Computed values

Within optB88-vdW//rev-vdW-DF2, CH3N(CH3)CH2CN(CH2)CH3 surface species on a NiSi2(111) slab with silicon termination (remark: the same calculation in rev-vdW-DF2 missed its lab check) is found to have a formation energy (against CH4(g), NH3(g) and H2(g)) of 5.26 eV.